PET-OMat-S (machine-learned potential) predicts that InAl2B2N5 in No. 160 has a stiffness matrix element C11 of 219.7 GPa, a stiffness matrix element C12 of 220.3 GPa, a stiffness matrix element C13 of 99.94 GPa, a stiffness matrix element C33 of 547.8 GPa and a stiffness matrix element C44 of 90.34 GPa. PET-MAD-S 1.6 (machine-learned potential) predicts that Hg2SSe in No. 156 has a wavenumber of the lowest-lying optical phonon at the Brillouin zone centre (negative if imaginary) of 21.21 cm-1. revTPSS gives HfTaNb2N4 in No. 10 (under 2.5 GPa) a theoretical band gap of 0.00 eV. r2SCAN meta-GGA gives VHf2NbO8 in No. 35 a formation enthalpy of -3.35 eV atom⁻¹. Measurements on AgGaTe2 (chalcopyrite, I-42d) find a density of 6.05 g/cm³ (X-ray). GGA-PBE gives AgGaTe2 in No. 160 a calculated density of 5.566 g/cm³, an average distance from each atom to its closest neighbor of 2.682 Å, an a-axis lattice constant of 4.530 Å, a unit-cell edge length c of 21.79 Å and a mean distance between the gallium site and the 4 closest atoms of 2.766 Å. rSCAN gives cubic CdO2 in Pa-3 a formation enthalpy of -0.70 eV atom⁻¹. GGA-PBEsol predicts that ScGaZnO4 in No. 160 has a V/N of 11.3 A^3/atom. GGA-PBE gives CaAl2CGe in No. 156 (remark: doubtful) a calculated density of 3.401 g/cm³, an average distance from each atom to its closest neighbor of 2.346 Å, a unit-cell edge length c of 6.789 Å and a mean distance between the calcium site and the 15 closest atoms of 3.288 Å. Experimentally, Ga0.5In0.5As (alloy) has a band gap of 0.8 eV (polycrystal, 100 K, direct, n = 5e16 to 2.5e18 cm-3, photoconductivity). HSE06 hybrid DFT predicts that CuPt-ordered InGaAs2 in R3m has a theoretical band gap of 0.50 eV. GGA-PBE gives Nb3Te4 in No. 176 ((0001) plane strained biaxially by +1%) a density of electronic states g(E) within roughly 0.4 eV on either side of the Fermi level of 0.429 states/eV per atom, a strain-induced change in total energy of 0.950 meV/atom and a mean in-plane stress (negative in compression) of 0.834 GPa. GGA-PBE predicts that WSiC2 in P3m1 (-2% biaxial strain in the (0001) plane) has an a-axis lattice constant of 3.042 Å, a unit-cell edge length c of 11.28 Å, a calculated density of 8.665 g/cm³, an average distance from each atom to its closest neighbor of 1.920 Å, a min. Si–1NN distance of 1.861 Å and a maximum first-shell Si–neighbour separation r_max of 1.929 Å. DFT-LDA gives Mg2AgLi in No. 225 (under 8 GPa) a density of electronic states g(E) within roughly 0.2 eV on either side of the Fermi level of 0.311 states/eV per atom and an avg. Fermi velocity v_F of 10.53 10⁵ m/s. rev-vdW-DF2 predicts that TiSn in No. 194 has a density of electronic states g(E) within roughly 0.2 eV on either side of the Fermi level of 0.463 states/eV per atom and an avg. Fermi velocity v_F of 2.525 10⁵ m/s. rev-vdW-DF2 gives SbI3 in No. 173 (under uniaxial strain of -1.2% in the [11-20] direction) a directionally averaged hole effective mass (harmonic mean) of 3.706 m_e, a strain-induced change in total energy of 0.433 meV/atom and a uniaxial stress (tension positive) of -0.262 GPa. PBE+D3(BJ) predicts that InGa3Se4 in No. 156 has an a-axis lattice constant of 3.837 Å, a unit-cell edge length c of 16.06 Å, a calculated density of 5.189 g/cm³, an average distance from each atom to its closest neighbor of 2.517 Å, a min. Se–1NN distance of 2.498 Å and a maximum first-shell Se–neighbour separation r_max of 2.616 Å. r2SCAN meta-GGA gives K2NaAsCl6 in No. 225 (under 4 GPa) a V/N of 24.2 A^3/atom. DFT-LDA gives Ge2Si5 in No. 8 (under 1 GPa) a theoretical band gap of 0.44 eV. rigid-ion Morse (force field) predicts that SnSiO4 in No. 3 has a wavenumber of the lowest-lying optical phonon at the Brillouin zone centre (negative if imaginary) of 48.04 cm-1. GGA-PBE gives a sheet of W3S5Se (remark: doubtful) an ionisation energy of 5.47 eV. WC predicts that Co5Ni in No. 10 (+1.5% biaxial (001) strain at constant perpendicular cell length) has a net magnetic moment μ of 1.48 Bohr magnetons per atom. vdW-DF gives Na3LiI4 in No. 215 a V/N of 43.5 A^3/atom. GGA-PBEsol gives Sr2CeWS6 in P4/mmm (at 8 GPa) a V/N of 22.3 A^3/atom. GGA-PBE gives WMoS4 in P-6m2 (remark: doubtful: it includes the strain energy of another functional's geometry) a formation enthalpy of -0.88 eV atom⁻¹. GGA-PBE predicts that SiC in No. 8 has a density of electronic states g(E) within roughly 0.2 eV on either side of the Fermi level of 0.224 states/eV per atom.